Calculated properties

* B82 InNi<sub>2</sub>: derived from the RPA on formation and cohesion (on PBEsol's orbitals) compound E<sub>f</sub> per In atom (RPA) -0.10 eV